[rev-vdW-DF2] BHOC(CH3)(CHC(CH3)(O))* → BOC(CH3)(CHC(CH3)(O))* + H* on Rh(111) (remark: this method missed its lab check): transition-state energy relative to the adsorbed reactant = 0.02 eV
[RPBE//rev-vdW-DF2] formation of MoO2(NH)Br2* and H* from MoO2(NH2)Br2* on the Mo/N-terminated β-Mo2N(001) slab: transition-state energy relative to the adsorbed reactant = 1.67 eV
[rev-vdW-DF2] reaction Ru(dmbd)* → Ru(CH3C(CH)C(CH2)CH3)* + H* on Ru(10-15), dmbd: 2,3-dimethylbutadiene (remark: this method missed its lab check): transition-state energy relative to the adsorbed reactant = 0.67 eV
[r2SCAN+rVV10//rev-vdW-DF2] CH3Cl* → CH3* + Cl* on Si-terminated TiSi(210) (b < c < a) (remark: the same calculation in rev-vdW-DF2 missed its lab check): transition-state energy relative to the adsorbed reactant = 1.01 eV, ETS relative to the gas-phase reactant = 0.24 eV
[r2SCAN+rVV10//rev-vdW-DF2] CH3(a) → CH2(a) + H(a) on the Si-terminated (111) face of TiSi2, Strukturbericht C54 (remark: the same calculation in rev-vdW-DF2 missed its lab check): transition-state energy relative to the adsorbed reactant = 0.90 eV
[optB88-vdW//rev-vdW-DF2] the reaction Hf(HN(CH3)2)(N(CH3)2)2(NH)* → Hf(N(CH3)2)2(NH)* + HN(CH3)2* on Hf/N-terminated HfN(100) (remark: the same calculation in rev-vdW-DF2 missed its lab check; the program warned about an electronic state): transition-state energy relative to the adsorbed reactant = 1.10 eV
[RPBE//rev-vdW-DF2] the reaction MoO2F* → MoOF* + O* on Mo(110): transition-state energy relative to the adsorbed reactant = 0.20 eV
[optB88-vdW//rev-vdW-DF2] CO_ad → Cad + O_ad on Al/Ni-terminated NiAl(110) (remark: the same calculation in rev-vdW-DF2 missed its lab check): transition-state energy relative to the adsorbed reactant = 1.53 eV, ETS relative to the gas-phase reactant = 0.30 eV
[rev-vdW-DF2] reaction (Cp)* → CHCHCHCHCH* on Co/Si-terminated CoSi(100) (remark: this method missed its lab check; the barrier may be too low, as DFT didn't follow the whole path): transition-state energy relative to the adsorbed reactant = 1.07 eV
[optB88-vdW//rev-vdW-DF2] reaction cyclo[CH(Si)CHCHCHCH]* → (Cp)* + Si* on Si-terminated CoSi2(111) (remark: the same calculation in rev-vdW-DF2 missed its lab check): transition-state energy relative to the adsorbed reactant = 0.52 eV
[r2SCAN+rVV10//rev-vdW-DF2] bond scission of adsorbed CH3C(CH)CH3 that gives CH3C(C)CH3* and H* on iridium (111) (remark: the same calculation in rev-vdW-DF2 missed its lab check; the top lies below the separated reactants or products): transition-state energy relative to the adsorbed reactant = -0.12 eV
[rev-vdW-DF2] bond cleavage in Ta(NH2)F4* yielding Ta(NH2)F3* + F* on ε-TaN(10-11) terminated by N atoms (remark: this method missed its lab check): transition-state energy relative to the adsorbed reactant = 0.27 eV